Computed values

ScTlCl₄ [P2/c, No. 13]
functional: r²SCAN+SOC
energy separation of the spin-split valence bands: 0.00 meV
valence-band spin-splitting constant: 0.00 eV Å
energy separation of the spin-split conduction bands: 0.00 meV
spin-splitting coefficient α_CB: 0.00 eV Å

Ca₃Sr₄Ba₂ [Fmmm, No. 69]
functional: r2SCAN
mean atomic volume: 55.9 Å3/atom

YSc2Mg9 [R-3m]
functional: r2SCAN
plasma frequency ω_p: 3.83 eV
rms band velocity at the Fermi level: 4.19 ×10⁵ m/s
interconnect figure of merit ρλ: 15.2 ×10⁻¹⁶ Ω m²
lowest Drude plasma frequency: 3.77 eV
largest principal value of ω_p: 3.95 eV
ρλ along the most favorable axis: 14.7 ×10⁻¹⁶ Ω m²

BaAg2SnSe4 [I222]
functional: GW (G0W0 from r²SCAN)
quasi-particle pole strength at the valence band top: 0.77
quasiparticle weight at the conduction band minimum: 0.79

Pd₄TiHf [C2/m, No. 12]
functional: r2SCAN
plasma frequency ω_p: 4.36 eV
rms band velocity at the Fermi level: 4.90 ×10⁵ m/s
interconnect figure of merit ρλ: 13.8 ×10⁻¹⁶ Ω m²
lowest Drude plasma frequency: 3.69 eV
largest principal value of ω_p: 4.97 eV
ρλ along the most favorable axis: 10.2 ×10⁻¹⁶ Ω m²

PbAg₂SrCl₆ [R-3, No. 148]
functional: r²SCAN+rVV10 shifted to the HSE06 gap
ordinary refractive index at 589 nm: 1.90
index of refraction along c at a wavelength of 589 nm: 1.93

NbUKO₆ [Pnma, No. 62]
functional: r2SCAN
average net Bader charge per K atom: 0.89 e
average net Bader charge per U atom: 3.05 e
average net Bader charge per Nb atom: 2.89 e
average net Bader charge per O atom: -1.14 e

Rh₄FeCoS₈ [F-43m, No. 216]
functional: r2SCAN
rate of change of the band gap with pressure: -15.8 meV/GPa
calculated V(dE_g/dV): 1.67 eV
calculated slope of the minimum direct gap vs. ln(V/V_0): 1.60 eV
slope of ln(magnetic moment) vs. ln(volume): 0.70
bulk modulus (K): 106 GPa

C14H15N3O4 [P-1]
functional: r²SCAN+rVV10
distance between the nearest hydrogen and oxygen atoms: 0.98 angstrom
distance between the nearest hydrogen and nitrogen atoms: 1.03 angstrom
distance between the nearest carbon and hydrogen atoms: 1.08 angstrom
distance between the nearest carbon and oxygen atoms: 1.24 angstrom
distance between the nearest carbon and nitrogen atoms: 1.30 angstrom
nearest-neighbour C–C distance: 1.37 angstrom

Ag₃SF [R3, No. 146]
functional: r2SCAN
distance between the nearest silver and fluorine atoms: 2.31 angstrom
distance between the nearest silver and sulfur atoms: 2.47 angstrom

VScMgS₄ [Imma, No. 74]
functional: r2SCAN
C44: 39.1 GPa
C55: 40.7 GPa
C66: 18.5 GPa

In₄Zn₂Ca₃ [C2/m, No. 12]
functional: r2SCAN
distance between the nearest zinc and indium atoms: 2.72 angstrom
distance between the nearest calcium and indium atoms: 3.21 angstrom
distance between the nearest calcium and zinc atoms: 3.25 angstrom

Rh₅Y₂B₄ [Fmmm, No. 69]
functional: r2SCAN
distance between the nearest rhodium and boron atoms: 2.10 angstrom
distance between the nearest yttrium and boron atoms: 2.95 angstrom

PdIr₂Ti [P4/mmm, No. 123]
functional: r2SCAN
electronic DOS at the Fermi energy: 0.49 per eV per atom

In₄Ni₂CaSr [Amm2, No. 38]
functional: r2SCAN
shear modulus G: 31.3 GPa
modulus of elasticity: 79.2 GPa
Poisson's ratio (μ): 0.27
ρ: 6.55 g/cm³
bulk modulus (K): 53.8 GPa
A^U: 0.72

SrPtZn [Pnma]
functional: r2SCAN
distance between the nearest platinum and zinc atoms: 2.65 angstrom
distance between the nearest strontium and platinum atoms: 3.12 angstrom

ZnAg₂Zr [F-43m, No. 216]
functional: r2SCAN
real dielectric function ε_1(633 nm): 1.4
ε″(633 nm): 13

polonium sulfide (PoS) [P1, No. 1]
functional: r²SCAN+rVV10
hole effective mass m_h* at 12° to the [10−1] axis: 0.15 m_0
hole effective mass at 26° from the a axis: 0.41 m_0
hole effective mass m_h* at 12° from the b* axis: 1.4 m_0

Cs2MgMnH6 [P-3m1]
functional: r2SCAN
magnetic moment per atom: 0.00 μB per atom

CrCaF₅ [C2/c, No. 15]
functional: r²SCAN+U
E_hull: 7 meV/atom
ρ: 3.14 g/cm³

CrMoV₂ [Imm2, No. 44]
functional: r2SCAN
distance between the nearest vanadium and chromium atoms: 2.56 angstrom
distance between the nearest vanadium and molybdenum atoms: 2.56 angstrom

Ir₂Eu₂O₇ [Fd-3m, No. 227]
functional: r2SCAN
ρ: 9.75 g/cm³

Zn₆CuLi [Pmm2, No. 25]
functional: r2SCAN
average interband ε₂ between 800 and 2500 nm: 29

Al₄Pd₅Hf [P4/mmm, No. 123]
functional: r2SCAN
product of resistivity and electron mean free path along the least favourable axis: 22.7 ×10⁻¹⁶ Ω m²